YMn₂Ge₂ in #139 was studied in r2SCAN, where its mean energy of a set of vacancies equals 1.27 eV.